[r2SCAN] a-InGaZnO₄ cooled at a rate of 270 × 10¹² K/s, In atom (bonded to 5 O at 2.14 to 2.20 Å), defect-free quenched configuration #2 (remark: such values missed their lab check, which had only other elements; a learned potential made the glass): ¹¹⁵In quadrupolar coupling constant C_Q = 298 MHz, quadrupolar asymmetry = 0.47